crystal  case  functional  remark  result
a free-standing (010) film of 6 cation layers cut from monoclinic (P21/c) HfO2  in-plane lattice relaxed, with areas as cut, bare  r2SCAN+rVV10  this method missed its lab check  deviation of the cation interplanar spacing d_1,2 from its bulk value (planes indexed from the surface, averaged over the two film surfaces) -7.1 %; deviation of the cation interplanar spacing d_2,3 from its bulk value (planes indexed from the surface, averaged over the two film surfaces) 2.7 %; deviation of the cation interplanar spacing d_3,4 from its bulk value (planes indexed from the surface, averaged over the two film surfaces) 0.1 %
a free-standing (100) film of 4 cation layers cut from rock salt (Fm-3m) AlN  bare  r2SCAN+rVV10  this method missed its lab check  deviation of the cation interplanar spacing d_1,2 from its bulk value (planes indexed from the surface, averaged over the two film surfaces) -1.8 %; deviation of the cation interplanar spacing d_2,3 from its bulk value (planes indexed from the surface, averaged over the two film surfaces) 0.8 %
T-phase (P42/nmc) Hf0.5Zr0.5O2 (100) film with 10 layers of metal ions and vacuum on both sides  Miller indices referred to a 3.6 × 3.6 × 5.2 Å cell, alternating Hf and Zr planes, clean surface  r2SCAN+rVV10  this method missed its lab check; it may have no barrier to the lower form; only metastable  deviation of the cation interplanar spacing d_1,2 from its bulk value (planes indexed from the surface, averaged over the two film surfaces) -16.3 %; deviation of the cation interplanar spacing d_2,3 from its bulk value (planes indexed from the surface, averaged over the two film surfaces) 9.7 %; deviation of the cation interplanar spacing d_3,4 from its bulk value (planes indexed from the surface, averaged over the two film surfaces) -2.2 %; deviation of the cation interplanar spacing d_4,5 from its bulk value (planes indexed from the surface, averaged over the two film surfaces) 1.1 %; deviation of the cation interplanar spacing d_5,6 from its bulk value (planes indexed from the surface, averaged over the two film surfaces) 0.0 %
slab model of the orthorhombic Pca21 ZrO2 (010) surface (free-standing, 6 cation layers)  polar axis: c, substitution: 3 O → 2 N, substitutions per face per cell: 1, cell area: 27 Å²  r2SCAN+rVV10  not checked against measurements  deviation of the cation interplanar spacing d_1,2 from its bulk value (planes indexed from the surface, averaged over the two film surfaces) -10.0 %; deviation of the cation interplanar spacing d_2,3 from its bulk value (planes indexed from the surface, averaged over the two film surfaces) -0.1 %; deviation of the cation interplanar spacing d_3,4 from its bulk value (planes indexed from the surface, averaged over the two film surfaces) -1.0 %